Computed values

crystal	case	theory	remark	quadrupole coupling C_Q of ¹⁷O [MHz]
amorphous multicomponent oxide with In, Ga and Zn cations in a mole ratio of 2:1:2	O atom (bonded to 1 In, 1 Ga and 1 Zn at 1.82 to 2.17 Å), pristine structure from quench run 5	r²SCAN with semicore states	such values missed their lab check; a learned potential made the glass	5.28